Calculated properties

We ran HSE06 on CoNa2P2O7 (C2/c) and found that its max. atomic moment is 2.67 Bohr magnetons, its magnetization is 0.00 T and its energy by which FM order is favored over the best competing order is -1 meV per magnetic atom.

When KVAs (P4/nmm) is calculated with r2SCAN, the max. atomic moment is 1.50 Bohr magnetons, the magnetization is 0.00 T, the magnitude of the spin polarization at the Fermi level is 0.0 % and the energy by which FM order is favored over the best competing order is -93.7 meV per magnetic atom.